α-cristobalite SiO2(101) with 4.9 single Si-OH groups per nm², reaction O-Ni(iPr-amd)* + H2 → O-NiH* + HiPr-amd (co-reactant's ligand exchange; following O-H* + Ni(iPr-amd)2 → O-Ni(iPr-amd)* + HiPr-amd; the grafted Ni is bonded to one O and one OH of the surface; iPr-amd = N,N'-diisopropylacetamidinato), 1.63 nm² surface cell
functional: r²SCAN+rVV10
remark: not checked against measurements; the reference surface isn't in its lowest form; the reference surface relaxed to a lower form
reaction energy (from the separated reactants to the separated products): 1.38 eV
reaction energy (from the separated reactants to the adsorbed products, before desorption): -0.56 eV
desorption energy of the gaseous product: 1.94 eV

sinoite (N2OSi2), N on the O site neighboring O on the N site, charge +1, spin 1/2, about C1 symmetry, nucleus: N with 3 Si at 1.72 Å, 2.68 Å from the atom with the most spin
functional: HSE
isotropic ¹⁴N hyperfine coupling a: 8.01 MHz
axial ¹⁴N hyperfine coupling b (A∥ = a + 2b): 3.27 MHz
quadrupole coupling eQVzz/h of ¹⁴N: -1.90 MHz
field-gradient asymmetry η: 0.02
net spin on the atom (in its Voronoi cell): 0.057 electrons
net s spin on the atom (in its PAW sphere): 0.003 electrons

amorphous Ga-Zn oxide (Ga:Zn = 1:5), O atom (bonded to 4 Zn; 3.86 Å from the defect) at an O vacancy holding one H (charge +1; as H on metal; the missing O was bonded to 5 Zn; nearest metals Zn at 2.1 Å, Zn at 2.1 Å, Zn at 2.4 Å, Zn at 2.4 Å and Zn at 2.8 Å)
functional: LAK on r²SCAN geometries
remark: such values missed their lab check; a learned potential made the glass
quadrupole coupling C_Q of ¹⁷O: 2.27 MHz

clean rutile TiO2(110), ordered monolayer of the alcohol C10H5F17O (R-OH → RO* + H*, R = 1H,1H,2H,2H-perfluorodecyl, H* on a surface anion), areal density 2.09 nm⁻², 2-molecule supercell
functional: rev-vdW-DF2
remark: this kind of calculation missed its lab check; sensitive to the slab's thickness
monolayer thickness (from the uncoated surface's top atom to the molecules', not counting H): 8.8 Å

5-layer InSe with AbbA CaaC AbbA CaaC AbbA stacking, stacking sequence read from the bottom up, capital letters denote anions
functional: rev-vdW-DF2
remark: not checked against measurements; sensitive to the choice of valence shells
interlayer binding energy (per interface): 15.86 meV/Å²

the gas-phase ligand exchange AlHCl2 + BH3 → AlH2Cl + BH2Cl
functional: ωB97X-D3(BJ)
Al-H distance (new bond in the first product): 1.57 Å
Al-H Mayer bond order (new bond in the first product): 0.95
Hirshfeld charge on the Al in the first product: 0.52 e

A-type La2O3, substitutional Al impurity at the La site neighboring an interstitial H atom, charge 0, spin 1/2, about C1 symmetry, nucleus: La with 7 O at 2.33 to 2.76 Å, 6.75 Å from the atom with the most spin
functional: r²SCAN on HSE06 geometries
remark: this charge is never the stable one; the cell is far too small for this state
net spin on the atom (in its Voronoi cell): 0.006 electrons

isolated Ta(ads) at step B (triangular microfacet) of Al(111)
functional: RPBE
remark: the same calculation in r2SCAN+rVV10 missed its lab check on barriers; the adatom is metastable, as it's lower once it enters or rearranges the surface; it may sink or react before it hops
hopping barrier on the upper terrace: 0.170 eV

the gas-phase dissociation ScCl3(NMe3) → ScCl2(NMe3) + Cl
functional: PBE0-D3(BJ)//ωB97X-D3(BJ)
remark: not checked against measurements
bond dissociation energy at 0 K: 5.33 eV

cubic Ir in Fm-3m, cleavage fracture on a (111) plane decorated with Cd_Ir substitutional defects, 3.91 Cd atoms/nm² (1 per 4 primitive surface cells), charge-neutral supercell, cleaved between atomic layers 2.22 Å apart, Cd on the relaxed cleavage surface
functional: r²SCAN
work function (of the face with Cd): 4.9 eV

the aqueous cleavage of the In-N bond of In(NH2)2(NH3)-NHIn(NH2)2(NH3) (a cluster model of InN) by HF with H3O⁺, 3 further explicit waters, etchant at 1 mol/L, its parts already together, a path on which the metal first binds the new group
functional: r²SCAN-D4/SMD//B3LYP-D4
remark: this method missed its lab check; includes the metal's uptake of water; the metal may hold too few waters; forms with a further bridge, which can be much lower, were left out
Gibbs energy of the reactant complex relative to the separated reactants (25 °C): -420.8 kJ/mol
Gibbs energy of the first transition state relative to the separated reactants (In-F forms, 25 °C): -383.7 kJ/mol
Gibbs energy of the intermediate relative to the separated reactants (with the bond whole and a new group other than water on the metal, 25 °C): -437.7 kJ/mol
Gibbs energy of the second transition state relative to the separated reactants (In-N breaks, 25 °C): -354.2 kJ/mol
Gibbs energy of the product complex relative to the separated reactants (25 °C): -431.2 kJ/mol

loss of N(CH3)2 from adsorbed Al(N(CH3)2)(C2H5), giving Al(C2H5)* + N(CH3)2* on Al-terminated D023-ZrAl3(110)
functional: r²SCAN+rVV10//rev-vdW-DF2
remark: the same calculation in rev-vdW-DF2 missed its lab check
activation barrier from the adsorbed reactant: 0.78 eV

HfO2 in Pca21, Mg on Hf's site next to a vacancy of O, charge -1, spin 1/2, on the O site with 3 Hf at a mean 2.10 Å, about C1 symmetry, nucleus: Hf with 7 O at 2.04 to 2.27 Å, 3.52 Å from the atom with the most spin
functional: DD-PBE0 on HSE06 geometries
remark: the electron may be partly the host's own
net spin on the atom (in its Voronoi cell): 0.007 electrons

amorphous Ga-Zn oxide (Ga:Zn = 5:1), Ga atom (neighbours O at 1.80, 1.81 and 1.86 Å; nearest metal Ga at 2.62 Å; 1.92 Å from the defect) with the most spin in its sphere at an O vacancy holding one H (charge 0; as H on metal; the missing O was bonded to 2 Ga and 1 Zn; nearest metals Ga at 1.6 Å, Ga at 1.9 Å, Zn at 2.3 Å, Ga at 3.0 Å and Ga at 3.3 Å)
functional: HSE06 on r²SCAN geometries
remark: not checked against measurements; a learned potential made the glass; this method's Ga and In couplings were 30 to 70% too small in two measured radicals; the isotropic part lacks core polarization; this form is never the stable one in HSE06
isotropic ⁶⁹Ga hyperfine coupling: 1424 MHz
principal ⁶⁹Ga hyperfine value (smallest in size): 1353 MHz
principal ⁶⁹Ga hyperfine value (middle in size): 1356 MHz
principal ⁶⁹Ga hyperfine value (largest in size): 1564 MHz

cubic S3SeZn4 in P-43m, interstitial Cu atom, chemically ordered alloy, growth conditions giving the lowest formation energy, Δμ(Cu) = 0 eV with respect to elemental Cu
functional: r²SCAN with HSE06 band edges
remark: a lower state may be missing; the defect may not keep this charge in a larger cell; not checked against measurements
formation energy with Fermi level at valence band top (charge +2): 0.65 eV

Al(CH3)3(ads) → Al(CH3)2(ads) + CH3(ads) on the Al-terminated (100) surface of RuAl at a CH3 precoverage of 6.5 nm⁻², surface cell area 1.07 nm²
functional: rev-vdW-DF2
remark: this method missed its lab check on clean surfaces' barriers; the layer rearranges into a higher form than its reference, and a lower one may exist; an adsorbed state may be short-lived; only an estimate, as no saddle converged
reverse activation barrier from the separately adsorbed products: 0.68 eV

2H-AlN, substitutional Hf impurity at the Al site neighboring a substitutional Si impurity at the Al site, defect charge +1, electron spin 1/2, point symmetry ~C1
functional: r²SCAN on HSE06 geometries
remark: sensitive to the k-mesh
net spin on all the Al atoms: 0.22 electrons
net spin on all the Hf atoms: 0.47 electrons
net spin on all the N atoms: 0.29 electrons
net spin on all the Si atoms: 0.02 electrons

one W atom on free-standing monolayer 1H-MoS2 with one S vacancy in the upper face, at 6% biaxial tension
functional: HSE06+rVV10 on r²SCAN+rVV10 geometries
remark: the same calculation in r2SCAN+rVV10 missed its lab check
energy relative to an adatom on the pristine sheet (at the transition state for passing through): 0.58 eV

gas-phase dissociative electron attachment e⁻ + YCl2(OtBu) → YCl(OtBu) + Cl⁻
functional: B2GP-PLYP-D3(BJ)//ωB97X-D3(BJ)
remark: not checked against measurements
thermochemical threshold energy at 0 K: 1.73 eV

the transition state of the gas-phase ligand exchange MoHF5 + SiH4 → MoH2F4 + SiH3F, singlet path
functional: ωB97X-D3(BJ)
Mo-F distance (breaking bond): 2.07 Å
Mo-F Mayer bond order (breaking bond): 0.41
Si-H distance (breaking bond): 1.68 Å
Si-H Mayer bond order (breaking bond): 0.42
Mo-H distance (forming bond): 1.81 Å
Mo-H Mayer bond order (forming bond): 0.53

amorphous indium gallium oxide with an atomic In:Ga ratio of 1:2, O atom (bonded to 2 In and 2 Ga; 3.88 Å from the defect) at an O vacancy holding one H (charge +1; as H on metal; the missing O was bonded to 3 In and 1 Ga; nearest metals Ga at 1.9 Å, In at 2.1 Å, In at 2.3 Å, In at 2.7 Å and In at 3.6 Å)
functional: r²SCAN
remark: not checked against measurements; a learned potential made the glass; without the cell's charged background, about 0.2 eV higher per unit of positive charge; with the core hole its sign may differ
initial-state O 1s binding-energy shift (relative to its element's mean in the defect-free film): 0.54 eV
initial-state O 1s binding-energy shift (relative to the same atom without the defect): 0.06 eV

a-C:H with a hydrogen content of 36 at.% (simulation cell C96H54), reaction C-C + HBr → C-Br + H-C of one molecule with one C-C bond, at one 1.58 Å bond picked for a low transition state, with the attacked C bonded to 4 C, and the leaving C to 1 H and 2 C at angles of 110° and 125° to the bond
functional: rev-vdW-DF2 on r²SCAN+rVV10 geometries
remark: barely checked against measurements; the glass is a bond-switching model; probably about 0.2 eV too low, to judge by coupled cluster on molecules; the molecule is no longer intact at the start; a higher saddle may lie on the way
activation barrier (from the molecule's lowest state beside the bond): 1.78 eV

12.8 N atoms nm⁻² on initially bare CoSi2(111) ending in a Si-Co-Si trilayer, reaction NH3(g) → N(surface) + 3/2 H2(g), 1.10 nm² surface cell
functional: r²SCAN+rVV10
remark: not checked against measurements; a rebuilt layer, which a real surface needn't reach
mean reaction energy (from zero up to this coverage): -0.45 eV

Ag migration along the hcp Ru (11-21)[1-100] symmetric tilt GB
functional: GGA-PBEsol
remark: the same calculation in r2SCAN missed its lab check
segregation energy from its most stable site in bulk Ru (negative if bound): -0.47 eV

HfO4Zr in Pc, substitutional N impurity at the O site neighboring a substitutional Y impurity at the Zr site, polar orthorhombic phase, Hf and Zr in alternate (001) planes, charge +1, spin 1/2, on the O site with 2 Hf and 1 Zr at a mean 2.11 Å, about C1 symmetry, nucleus: Hf with 6 O at 2.01 to 2.20 Å and 1 N at 2.16 Å, 2.16 Å from the atom with the most spin
functional: r²SCAN on HSE06 geometries
net spin on the atom (in its Voronoi cell): -0.012 electrons

amorphous gallium zinc oxide with an atomic Ga:Zn ratio of 1:2, nearest metal to an H on metal at an O vacancy holding one H (charge -1; with two electrons trapped on metals)
functional: HSE06 on r²SCAN geometries
remark: such values missed their lab check; a learned potential made the glass; some sites may ionize in a larger cell; some sites include a lasting rearrangement of the glass; most sites are probably less stable than at charge +1
size of the quadrupole coupling C_Q of ⁷¹Ga (highest of 10 sites where that is Ga): 29.0 MHz
scatter (1σ) of the size of the quadrupole coupling C_Q of ⁷¹Ga (over 10 sites where that is Ga): 6.3 MHz

clean rhenium (0001) surface, ordered monolayer of the amine C6H7N (R-NH2 → RNH2*, R = phenyl), areal density 3.81 nm⁻², 2-molecule supercell
functional: rev-vdW-DF2
remark: not checked against measurements; not every molecule is bonded to the surface; a ring has leant over, and binds through its carbons
reaction energy per molecule (from the uncoated surface and the gas, negative if favourable): -1.41 eV
reaction energy per area (from the uncoated surface and the gas, negative if favourable): -5.4 eV/nm²

pristine Cu(111), band of the symmetric C-H stretch of CH3 bonded to Si (3 modes per cell) at the reacting site after the step SiMe3(NMe2) → SiMe3* + NMe2*, cell area 0.9 nm²
functional: r²SCAN+rVV10
remark: the product may have lower forms
mean length of the stretching bonds: 1.097 Å
Cartesian force constant between the bond's two atoms (along the bond): 29.3 eV/Å²

molybdenite (MoS2) in P63/mmc, substitutional C impurity at the S site neighboring a substitutional P impurity at the S site, 2H polytype, at the measured lattice, charge -1, C3v symmetry, local vibrational mode: the 2nd highest of 2
functional: GGA-PBEsol
harmonic wavenumber: 531 cm-1

cubic Dy2O3 in Ia-3, interstitial Fe atom
functional: r²SCAN with HSE06 band edges
remark: a lower state may be missing; less sure for a partly filled d or f shell; an unsure finite-size correction; the host's gap may be too narrow
transition level above valence band (+3/+2): 2.04 eV
transition level below conduction band (+3/+2): 3.41 eV

the gas-phase reaction Rh(OAc)3 + H2 → RhH(OAc)2 + AcOH
functional: transition-state theory on ωB97M(2)//PBE0-D3(BJ)
remark: not checked against measurements; oxidative addition wasn't searched
log10 of the rate per molecule in s⁻¹ under 100 Pa of the co-reactant (200 °C): -3.1
log10 of the rate per molecule in s⁻¹ under 100 Pa of the co-reactant (300 °C): -1.5
log10 of the rate per molecule in s⁻¹ under 100 Pa of the co-reactant (400 °C): -0.5

polar orthorhombic (Pca21) ZrO2 with Ce on 12.5% of the cation sites, (111)-oriented film at +2% biaxial strain, single Zr28Ce4O64 special quasirandom structure, lowest unconstrained polarization-switching path found for 32 formula units
functional: r²SCAN+rVV10
remark: not checked against measurements; its saddle is one of uniform reversal
switching barrier: 11.8 meV per formula unit